{"compound": "LiBSe2", "space_group": "I-42d", "system": "at 4.5 GPa", "method": "HSE06", "theoretical smallest direct gap [eV]": 2.508}
{"compound": "Mg3Hf2ZrPd6", "space_group": "Immm", "method": "rev-vdW-DF2", "remark": "doubtful: it includes the strain energy of another functional's geometry", "formation energy [eV per atom]": -0.7}